clean low-quartz SiO2(0001) terminated by siloxane bridges, band of the rock of CH3 bonded to Si (mixed with the antisymmetric Si-C stretch of CH3 bonded to Si; the 3rd highest in wavenumber of 3 such; 2 modes per cell) at the reacting site after the step SiMe3(NMe2) → SiMe3* + NMe2*, supercell cross-section 1.4 nm² / PBEsol (remark: such values missed their lab check in r2SCAN+rVV10; the product may have lower forms) / intensity-weighted mean harmonic frequency: 666 cm^-1